Calculated properties

r2SCAN run on LuSc22MoSe24S24 (space group P1) finished: magnetic moment per atom = 0.00 Bohr magnetons per atom